Calculated properties

luzonite Al$_{0.25}$Ga$_{0.75}$As (space group No. 215) by GFN1-xTB (tight binding) -> average volume per atom 23 Å^3/atom
F2 H2 K2 Mg1 (space group No. 139) by SevenNet-l3i5 (machine-learned potential) (remark: without LO-TO splitting) -> top zone-centre optical mode 1079 cm^-1